Simulation summary

hydroxylated monoclinic HfO2(-111), with 2.3 terminal OH and 2.3 bridging OH per nm², O atom (in C3H9HfO3; bonded to C and Hf) of the adsorbed product of the step O-H* + Hf(OMe)4 → O-Hf(OMe)3* + MeOH, coverage 0.76 per nm²; r²SCAN ΔSCF on r²SCAN+rVV10 geometries (remark: its lab check passed, but had no case like this; the product may have lower forms); core-level O 1s binding energy (from the vacuum level of the adsorbate-free surface, calibrated to one measured line): 536.80 eV; core-level O 1s binding-energy shift (relative to the substrate's own line): 1.59 eV; initial-state part of the O 1s shift (relative to the substrate's own line): 0.53 eV; final-state (screening) part of the O 1s shift (relative to the substrate's own line): 1.06 eV
SiO<sub>2</sub>(101) (α-cristobalite, single SiOH: 4.9 nm⁻²), O atom (in C2H6GaO; bonded to H and Ga; accepting an H bond from O) of the adsorbed product of the step O-GaEt2* + H2O → O-GaEt(OH)* + C2H6 (earlier: GaEt3 binds at O-H and loses Et as C2H6), surface coverage 0.61 nm⁻²; r²SCAN ΔSCF on r²SCAN+rVV10 geometries (remark: its lab check passed, but had no case like this; the product may have lower forms); core-level O 1s binding energy (from the vacuum level of the adsorbate-free surface, calibrated to one measured line): 537.64 eV; core-level O 1s binding-energy shift (relative to the substrate's own line): -0.34 eV; initial-state part of the O 1s shift (relative to the substrate's own line): -0.47 eV; final-state (screening) part of the O 1s shift (relative to the substrate's own line): 0.13 eV
bare, unpassivated (0001) surface of the α polymorph of Al<sub>2</sub>O<sub>3</sub>, surface O atom (bonded to 2 Al, and to Ge of the adsorbate; 0.1 Å above the adsorbate-free surface's top heavy atom) beside reacted GeCl4 (split into Cl3Ge (on Al and O) and Cl (on Al)), surface coverage 0.73 nm⁻²; r²SCAN ΔSCF on r²SCAN+rVV10 geometries (remark: its lab check passed, but had no case like this; other products may be lower); core-level O 1s binding energy (from the vacuum level of the adsorbate-free surface, calibrated to one measured line): 537.31 eV; core-level O 1s binding-energy shift (relative to the substrate's own line): 1.97 eV; initial-state part of the O 1s shift (relative to the substrate's own line): 2.16 eV; final-state (screening) part of the O 1s shift (relative to the substrate's own line): -0.19 eV